Simulation summary

rMS-RPBEl gives ZrNbN2 (P4/mmm) (+2.25% shear strain between [110] and [001]) a N(E) within ~0.2 eV of E_F of 0.444 states/eV per atom, an avg. Fermi velocity v_F of 8.348 10⁵ m/s, a strain-induced change in total energy of 1.735 meV/atom and a shear stress of 2.279 GPa. LDA gives Sc3La2P4As (Imm2) (+1.6% biaxial strain in the (010) plane) a N(E) within ~0.2 eV of E_F of 0.132 states/eV per atom.